Calculated properties

When BaMg (Pmma, #51) is calculated with r2SCAN meta-GGA, the mean density of states in a window of roughly ±0.4 eV centred on EF is 0.949 states/eV per atom, the Hill-averaged shear modulus GH is 10.36 GPa, the Young's modulus (Voigt–Reuss–Hill average) is 25.72 GPa, the ν_VRH is 0.242, the longitudinal wave speed cL in a polycrystal is 3.086 km s⁻¹ and the polycrystalline shear wave velocity is 1.801 km s⁻¹. We ran r2SCAN+D3(BJ)-ATM on Bi substituting for Se in 1T-VSe2 (P-3m1) (1 in 18) (remark: doubtful: the cells may differ in a second way, such as a distortion that only some of them made, so their differences needn't come from the stated change) and found that its mean density of states in a window of roughly ±0.4 eV centred on EF is 0.455 states/eV per atom, its spin polarization near the Fermi level is 57.85 %, its total spin moment ms of the cell is 11.1 μB and its maximum site-projected spin moment is 1.488 μB. When Mo substituting for Sb in Cu3SbSe4 (I-42m) (1 in 4) is calculated with DFT-LDA (remark: doubtful: the average over energy may be far from the value at the Fermi level itself, and can even change the other way), the mean density of states in a window of roughly ±0.4 eV centred on EF is 0.353 states/eV per atom. We ran HSE06+D3(BJ) on V(Te)⁰ in ZrPtSe2Te2 (P-3m1, #164) (24-atom cell) and found that its mean density of states in a window of roughly ±0.4 eV centred on EF is 0.274 states/eV per atom. We ran HSE06 hybrid DFT on Co(Ni) (site 1 of 4) in Ti4Ni4Ge3Si5 (Pm, #6) (1 in 8) and found that its mean density of states in a window of roughly ±0.4 eV centred on EF is 0.392 states/eV per atom. When Zr(Ir) in IrSn2 (Fm-3m, #225) (1 in 8) is calculated with SOGGA, the mean density of states in a window of roughly ±0.4 eV centred on EF is 0.455 states/eV per atom. When P substituting for N (next to 6 Mo) in Ti2Mo6CN3 (C2) (1 in 9) is calculated with HSE06 hybrid DFT, the mean density of states in a window of roughly ±0.4 eV centred on EF is 0.375 states/eV per atom. When Y6Ge2SbSe3 (P-1, #2) is calculated with HISS, the mean density of states in a window of roughly ±0.4 eV centred on EF is 0.166 states/eV per atom. When a neutral Li interstitial in LiBa3Ru2O9 (P-3m1) (30-atom cell) is calculated with DFT (PBEsol), the mean density of states in a window of roughly ±0.4 eV centred on EF is 0.556 states/eV per atom. We ran DFT (PBEsol) on In(Sc)⁰ in ScPd5In2 (I4/mmm, #139) (32-atom cell) and found that its mean density of states in a window of roughly ±0.4 eV centred on EF is 0.333 states/eV per atom. We ran r2SCAN+SOC on V(Au)⁰ (site 2 of 2) in PdAu2In (I-4m2, #119) (32-atom cell) and found that its mean density of states in a window of roughly ±0.4 eV centred on EF is 0.335 states/eV per atom. We ran r2SCAN+SOC on Pd(Ir) in RuIr2Si2 (P-3m1, #164) (1 in 12) and found that its mean density of states in a window of roughly ±0.4 eV centred on EF is 0.499 states/eV per atom.